Task: estimate the r²SCAN+rVV10 result for a free-standing (110) film of 6 cation layers cut from tetragonal (P42/nmc) ZrO2 (indexed on a 3.6 × 3.6 × 5.2 Å cell, with 1 HF taken up on each face per 26 Å² cell) (remark: not checked against measurements).
Answer: energy of the crystal that it was cut from relative to the bulk monoclinic (P21/c) phase 60.9 meV per cation

Q: What does r²SCAN on r²SCAN+rVV10 geometries give for a free-standing HfO2 slab (parent phase: polar orthorhombic Pca21, orientation: (111), cation layers: 5) (polar axis [001], (1×2) surface cell of 90 Å² with 1 × (OH⁻ adsorbed on the P+ surface, H⁺ on the P− surface)) (remark: not checked against measurements)?
A: The energy of the crystal that it was cut from relative to the bulk monoclinic (P21/c) phase is 61.7 meV per cation.

Task: estimate the LDA on r²SCAN+rVV10 geometries result for a free-standing (111) film of 3 cation layers cut from non-polar orthorhombic (Pbcn) Hf0.5Zr0.5O2 (indexed on a 4.9 × 5.7 × 5.2 Å cell, Hf and Zr in alternate planes, bare) (remark: not checked against measurements).
Answer: energy of the crystal that it was cut from relative to the bulk monoclinic (P21/c) phase 194.4 meV per cation